Calculated properties

[TPSS] SnO, two-dimensional (2D) nanosheet: ionization energy = 5.15 eV
[PBE0@PBE] AsSbSTe2, two-dimensional (2D) nanosheet, in-plane ε_xx = ε_yy = +2%: ionization energy = 5.72 eV
[PBEsol] CrPCl, two-dimensional (2D) nanosheet (remark: doubtful): ionization energy = 6.11 eV
[HSE06@PBE] HfS2, two-dimensional (2D) nanosheet: ionization energy = 6.98 eV
[PBE] ZrS2, sheet: ionization energy = 6.45 eV
[HSE06@PBE] GaIn3Se4, two-dimensional (2D) nanosheet (remark: doubtful): ionization energy = 6.44 eV
[LDA] GeSe, two-dimensional (2D) nanosheet, in-plane ε_xx = ε_yy = +3%: ionization energy = 4.89 eV
[revPBE] MoSeTe, two-dimensional (2D) nanosheet, in-plane uniaxial ε = +1.5%, ⊥ shortest lattice translation (remark: doubtful): ionization energy = 5.43 eV
[PBE] TlGaSSe, sheet (remark: doubtful): ionization energy = 5.34 eV
[PBEsol] MoWSeTe3, two-dimensional (2D) nanosheet (remark: doubtful): ionization energy = 4.79 eV
[PW91] WSeTe, two-dimensional (2D) nanosheet: ionization energy = 4.88 eV
[PBEsol+D3(BJ)] GaTe, two-dimensional (2D) nanosheet, in-plane uniaxial ε = +2%, ⊥ shortest lattice translation: ionization energy = 5.21 eV
[PBEsol] AlTe, two-dimensional (2D) nanosheet: ionization energy = 4.84 eV
[HSE06@PBE] WS2, sheet, +2% uniaxial strain in its plane, at right angles to a shortest lattice vector: ionization energy = 5.91 eV
[HSE06] MoS3, sheet (remark: doubtful: the step to a band edge, which was taken from another method's bands, may not hold here): ionization energy = 7.20 eV
[PBE] SnZnS2, two-dimensional (2D) nanosheet (remark: doubtful): ionization energy = 6.04 eV
[HSE06] AuBr, two-dimensional (2D) nanosheet: ionization energy = 6.73 eV
[PBEsol+D3] CdI2, two-dimensional (2D) nanosheet: ionization energy = 6.05 eV
[SCAN] SnCl2, two-dimensional (2D) nanosheet: ionization energy = 6.97 eV
[PBE+D3(BJ)] GaS, two-dimensional (2D) nanosheet: ionization energy = 6.26 eV
[rev-vdW-DF2] GeSb2S4, two-dimensional (2D) nanosheet (remark: doubtful): ionization energy = 6.19 eV
[LDA] GeCrTe3, two-dimensional (2D) nanosheet, in-plane ε_xx = ε_yy = +1.2%: ionization energy = 5.34 eV
[PBE] Sb2Te3, two-dimensional (2D) nanosheet: ionization energy = 5.02 eV
[r2SCAN+SOC] Zr2S3Se, sheet: ionization energy = 6.43 eV
[HSE06] MoTe2, two-dimensional (2D) nanosheet: ionization energy = 5.23 eV
[r²SCAN] BiAs5Se2Te7, sheet, on the lattice of BiSb5Se2Te7: ionization energy = 5.47 eV
[PBE] Cd2ClBr3, two-dimensional (2D) nanosheet: ionization energy = 7.33 eV
[LDA] Ga6Te3Se2S, two-dimensional (2D) nanosheet, in-plane ε_xx = ε_yy = +2% (remark: doubtful): ionization energy = 5.73 eV
[rev-vdW-DF2] YOBr, two-dimensional (2D) nanosheet, at the lattice parameters of SbOBr: ionization energy = 7.35 eV
[SCAN] HgMgCl4, two-dimensional (2D) nanosheet: ionization energy = 8.02 eV
[HSE06@PBE] GeSSe, two-dimensional (2D) nanosheet, at the lattice parameters of SnSSe (remark: doubtful): ionization energy = 6.71 eV
[PBE] LaOCl, two-dimensional (2D) nanosheet: ionization energy = 7.26 eV